Simulation summary

Cu₃AgGa₂Al₂Te₈ (space group #5), biaxial ε_∥ = +1.6%, (001) plane; DFT-HSE06; theoretical band gap 0.82 eV
Ti₂Rh₄Ni₂B (space group #139); vdW-DF; density of states within about 0.2 eV of the Fermi level 0.653 states/eV per atom
TaRuCo2 (space group P4/mmm), +1.2% uniaxial strain along [100]; DFT-PBEsol (remark: without LO-TO splitting); highest zone-center phonon 241 cm-1
BaNbF₆ (space group #225), cell parameters taken from SrNbF₆; SOGGA; theoretical band gap 0.00 eV
CoAu2Ni3Si6 (space group P4mm); DFT-r2SCAN (remark: doubtful: the result may have an error that comes from the set-up or the analysis); mean distance from the Au site to its first shell of neighbours 2.805 Å
Y2TiCoSi2 (space group P-4m2); DFT (LDA); magnetic moment 0.00 μB/atom
SrGa₂P₂ (space group #194); r2SCAN0; volume 22.1 Å³/atom
YPd2Al3 (space group P6/mmm); PBEsol+D3(BJ)-ATM (remark: without LO-TO splitting); highest zone-center phonon 484 cm-1